Computed values

cubic yttrium(III) oxide, defect pair of substitutional Al on the Y site and substitutional N on the O site, charge -1, C1 symmetry, local vibrational mode: the only one found about its light atoms / PBEsol at r²SCAN's lattice (remark: its lab check passed, but had no case like this; may lie within the host's longitudinal optical band) / harmonic vibrational frequency 625 cm⁻¹